- cubic Co19 Lu6 Ru4 (space group F-43m): r²SCAN magnetic moment 1.2 Bohr magnetons per atom